{"formula": "C2H6 adsorbed on Al-terminated NiAl(100)", "xc": "rev-vdW-DF2", "remark": "this method missed its lab check on binding energies", "ΔG_ads (harmonic approximation, 200 °C, 10 Pa) [eV]": 0.72, "ΔG_ads (harmonic approximation, 300 °C, 10 Pa) [eV]": 0.90, "ΔG_ads (harmonic approximation, 400 °C, 10 Pa) [eV]": 1.07}
{"formula": "AlH₂Cl/D0_23-ZrAl₃(110) (Al-terminated)", "xc": "r2SCAN+rVV10//rev-vdW-DF2", "remark": "the same calculation in rev-vdW-DF2 missed its lab check on binding energies", "ΔG_ads (harmonic approximation, 200 °C, 10 Pa) [eV]": -1.11, "ΔG_ads (harmonic approximation, 300 °C, 10 Pa) [eV]": -0.85, "ΔG_ads (harmonic approximation, 400 °C, 10 Pa) [eV]": -0.60}